{"compound": "the transition state of the gas-phase addition MoOCl3 + NH3 → Mo(NH2)(OH)Cl3", "system": "doublet path", "method": "ωB97X-D3(BJ)", "H-N distance (breaking bond) [Å]": 1.54, "H-N Mayer bond order (breaking bond)": 0.23, "Mo-N distance (forming bond) [Å]": 2.08, "Mo-N Mayer bond order (forming bond)": 0.80, "H-O distance (forming bond) [Å]": 1.12, "H-O Mayer bond order (forming bond)": 0.60}
{"compound": "Os substitutional at the W site of freestanding single-layer 2H-WS2", "method": "dielectric-dependent range-separated hybrid r2SCAN", "remark": "such values missed their lab check", "transition level above valence band (0/-1) [eV]": 2.63, "transition level below conduction band (0/-1) [eV]": 0.30, "transition level relative to the vacuum level (0/-1) [eV]": -3.80}
{"compound": "amorphous InGaZnO4", "system": "In atom (bonded to 5 O; 3.74 Å from the defect) at an O vacancy holding one H (charge -1; as H on metal; the missing O was bonded to 1 In and 2 Zn; nearest metals Zn at 1.9 Å, In at 2.2 Å, Zn at 2.4 Å, Ga at 3.0 Å and Zn at 3.5 Å)", "method": "DFT-r2SCAN", "remark": "such values missed their lab check, which had only other elements; a learned potential made the glass; metals trap two of the electrons, and in HSE06 such forms are almost never as stable as charge +1", "quadrupole coupling C_Q of ¹¹⁵In [MHz]": 219, "field-gradient asymmetry η": 0.78}
{"compound": "isolated Re atom on a suspended pristine 1T-SnS2 monolayer", "method": "r2SCAN+rVV10", "remark": "this method missed its lab check; may not be converged; a second code binds it more weakly", "binding energy (at its deepest site, against the free atom, positive if bound) [eV]": 7.30, "energy relative to the free atom (at the transition state for passing through) [eV]": -3.24}
{"compound": "bare Ru(0001)", "system": "(diisopropylamino)silane adsorbed on a full inhibitor layer of butanethiol (bound by BuSH → C4H9S* + ½ H2; 5.7 per nm²), less one molecule per cell,, 1.57 nm² cell", "method": "r2SCAN+rVV10", "remark": "not checked against measurements", "molecular adsorption energy (negative if bound) [eV]": -0.54}
{"compound": "a single Pt adatom on bare TiN(100)", "system": "unreacted with the surface", "method": "r2SCAN+rVV10", "remark": "this method missed its lab check", "binding energy against the free atom (positive if bound) [eV]": 4.30}
{"compound": "reaction of the F⁻ anion with the silicon nitride model compound SiF3-N(SiH3)2 to break the Si–N bond under aqueous conditions", "system": "associative attack at 1 molar etchant, with 3 more water molecules included explicitly", "method": "ωB97M-V/SMD//B3LYP-D4", "remark": "this method missed its lab check", "Gibbs energy of the reactant complex relative to the separated reactants (25 °C) [kJ/mol]": 37.7, "Gibbs energy of the first intermediate relative to the separated reactants (adduct, 25 °C) [kJ/mol]": -31.2, "Gibbs energy of the second transition state relative to the separated reactants (Si-O forms, 25 °C) [kJ/mol]": -11.2, "Gibbs energy of the second intermediate relative to the separated reactants (adduct, 25 °C) [kJ/mol]": -18.5, "Gibbs energy of the third transition state relative to the separated reactants (3 H transfers, 25 °C) [kJ/mol]": 29.7, "Gibbs energy of the third intermediate relative to the separated reactants (adduct, 25 °C) [kJ/mol]": -34.2}
{"compound": "second transition structure in the reaction where the OH⁻ anion cleaves the Si–N bond of SiF3–N(SiH3)2 (a molecular model of silicon nitride) in water", "system": "3 further explicit waters, etchant at 1 mol/L, associative path; at this point: Si-O forms", "method": "B3LYP-D4/C-PCM", "Si-N distance (bond to the leaving group) [Å]": 1.767, "magnitude of the imaginary frequency [cm-1]": 37, "Si-O distance (forming bond) [Å]": 2.636, "angle between the forming bond and the bond to the leaving group [degrees]": 176}
{"compound": "tantalum at the Σ9 (114)[1-10] symmetric tilt grain boundary in bcc molybdenum", "system": "Mo-site substitution, d = 3.4 Å from the GB plane, GB area per solute 0.84 nm²", "method": "DFT-r2SCAN", "remark": "this method missed its lab check", "segregation energy from a substitutional site in bulk Mo (negative if bound) [eV]": 0.14}
{"compound": "pristine W(110)", "system": "inhibitor layer of dichlorodimethylsilane (bound by SiMe2Cl2 → SiC2H6* + 2 Cl*), surface cell area 1.48 nm²", "method": "r2SCAN+rVV10", "remark": "this method missed its lab check on layers' densities and losses; its electronic state is in doubt", "saturation coverage (until sites run out or further molecules gain over 0.7 eV less than the first) [molecules per nm²]": 2.0}
{"compound": "C54 TiSi2(001) with 8.3 F atoms per nm², deposited at random and annealed", "system": "mean of 2 samples, 157 Å² surface cell, with a the shortest axis and c the longest", "method": "DFT-r2SCAN", "remark": "not checked against measurements; the bare face reconstructs in this cell", "fraction of reflected electrons that keep their in-plane wavevector": 0.54, "fraction of electrons reflected into another band": 0.43}
{"compound": "SiO2 on 4H-SiC(1-100)", "system": "added F atom (bonded to 1 Si at 1.59 Å; 1.2 Å into the amorphous SiO2 from the interface) at a Si dangling bond (backed by three C) with added F (charge 0; 0.5 Å into the amorphous SiO2 from the interface) in a stack", "method": "DFT-HSE06", "remark": "one small model of the interface", "intrinsic-atomic-orbital (IAO) charge of F (ground state) [e]": -0.52}